Computed values

Formula  Symmetry  Case  Functional  Remark  Result
Fe-Co compound Fe3Co7  P-6m2, no. 187  Zn dopant on a Co site (ZnCo) (site 1 of 4), 14.3% Zn  HSE06 hybrid DFT  doubtful: the cell isn't fully relaxed  density of states within about 0.4 eV of the Fermi energy 0.466 states/eV per atom; spin polarization ratio near the Fermi energy -51.05 %; net spin magnetization integrated over the cell 20.64 μB; largest local spin magnetic moment μ_spin 3.138 μB
Sr-Pt-In compound SrPt4In  F-43m, no. 216  Tl dopant on an In site (TlIn), 1 in 4  r2SCAN meta-GGA  -  density of states within about 0.4 eV of the Fermi energy 0.365 states/eV per atom
AuTeSe  P2/c  neutral Au vacancy (4-fold site), 24-atom cell  DFT-LDA  -  density of states within about 0.4 eV of the Fermi energy 0.459 states/eV per atom
Mo3TiC2N2  P3m1, no. 156  Si dopant on a C site (SiC) (next to 3 Mo and 3 Ti), 1 in 8  DFT (PBEsol)  -  density of states within about 0.4 eV of the Fermi energy 0.451 states/eV per atom; spin polarization ratio near the Fermi energy -2.21 %; net spin magnetization integrated over the cell 0.731 μB; largest local spin magnetic moment μ_spin 0.108 μB
IrPd3Ni4Si8  Cm  -  DFT-LDA  -  density of states within about 0.4 eV of the Fermi energy 0.300 states/eV per atom
calcium indium iridium germanide CaIn2Ir4Ge4  I-42m, no. 121  -  vdW-DF3-opt1  -  density of states within about 0.4 eV of the Fermi energy 0.173 states/eV per atom
Zr-Ni-Cu compound Zr4NiCu  I422, no. 97  -  HISS  doubtful: the cell's symmetry or starting geometry may have kept it from a lower structure  density of states within about 0.4 eV of the Fermi energy 0.772 states/eV per atom
Mn2Co4PbSb  P4/mmm  -  r2SCAN meta-GGA  -  density of states within about 0.4 eV of the Fermi energy 0.386 states/eV per atom; spin polarization ratio near the Fermi energy 25.54 %; largest local spin magnetic moment μ_spin 3.642 μB; formation energy referenced to the Fm-3m phases of MnCo2Pb and MnCo2Sb -10.83 meV per atom
Ba-Zn-Pb compound Ba3Zn2Pb4  C2/m, no. 12  -  HSE06 hybrid DFT  -  density of states within about 0.4 eV of the Fermi energy 0.217 states/eV per atom
Li2Ni13Au5  P1  close pair  HSE06 hybrid DFT  doubtful: the run may have ended in a false, metastable or unconverged electronic or spin state  density of states within about 0.4 eV of the Fermi energy 0.207 states/eV per atom; spin polarization ratio near the Fermi energy 2.67 %; net spin magnetization integrated over the cell 11.15 μB; largest local spin magnetic moment μ_spin 0.913 μB
Ru2BaAsP  I4mm, no. 107  neutral As vacancy defect (VAs), 25-atom cell  DFT (PBEsol)  -  density of states within about 0.4 eV of the Fermi energy 0.623 states/eV per atom
Ti-Mo-Al compound TiMo2Al2  P4/mbm, no. 127  neutral B interstitial (B_i), 30-atom cell  r2SCAN meta-GGA  -  density of states within about 0.4 eV of the Fermi energy 0.448 states/eV per atom
Ti-Bi compound TiBi2  Fddd, no. 70  -  DFT (PBEsol)  -  density of states within about 0.4 eV of the Fermi energy 0.593 states/eV per atom
Mg-Rh-Sn compound Mg5Rh6Sn  C2/m, no. 12  neutral Rh vacancy defect (VRh) (next to 6 Mg and 2 Sn), 36-atom cell  DFT (PBEsol)  -  density of states within about 0.4 eV of the Fermi energy 0.486 states/eV per atom
Ru2Co3NiAl6  Pmmm  -  BEEF-vdW  -  density of states within about 0.4 eV of the Fermi energy 0.442 states/eV per atom
RuFe2Al3  P4/mmm  neutral Fe-on-Ru antisite, 24-atom cell  r2SCAN meta-GGA  -  density of states within about 0.4 eV of the Fermi energy 0.583 states/eV per atom; spin polarization ratio near the Fermi energy -48.68 %; net spin magnetization integrated over the cell 17.33 μB; largest local spin magnetic moment μ_spin 2.439 μB
Ti-Mo-Pd compound TiMoPd6  Pmm2, no. 25  neutral Ti vacancy defect (VTi), 32-atom cell  DFT (PBEsol)  -  density of states within about 0.4 eV of the Fermi energy 0.712 states/eV per atom
copper oxide CuO  P42/mmc, no. 131  P dopant on an O site (PO), 12.5% P  HSE06 hybrid DFT  -  density of states within about 0.4 eV of the Fermi energy 0.322 states/eV per atom
MoTaCN  P3m1, no. 156  neutral Mo vacancy defect (VMo) (site 2 of 2), 32-atom cell  r2SCAN meta-GGA  -  density of states within about 0.4 eV of the Fermi energy 0.354 states/eV per atom
Zr3HfSb2As2  P3m1, no. 156  Ge dopant on an As site (GeAs) (next to 6 Zr), 1 in 8  OFR2  -  density of states within about 0.4 eV of the Fermi energy 0.367 states/eV per atom
Pt-Sn compound Pt3Sn4  R-3m, no. 166  neutral Sn vacancy defect (VSn) (7-fold site), 28-atom cell  DFT (PBEsol)  -  density of states within about 0.4 eV of the Fermi energy 0.351 states/eV per atom
strontium copper aluminum germanide Sr2Cu4AlGe3  C222, no. 21  Li dopant on a Cu site (LiCu) (site 3 of 3), 1 in 12  HSE12  -  density of states within about 0.4 eV of the Fermi energy 0.339 states/eV per atom
Ru-Au-Ga compound Ru5AuGa6  Immm, no. 71  neutral Au antisite on the Ru site (AuRu) (site 2 of 3), 24-atom cell  DFT (PBEsol)  -  density of states within about 0.4 eV of the Fermi energy 0.277 states/eV per atom
CaCo3V4O12  Im-3  -  AM05  -  density of states within about 0.4 eV of the Fermi energy 0.929 states/eV per atom; spin polarization ratio near the Fermi energy -35.72 %; largest local spin magnetic moment μ_spin 1.605 μB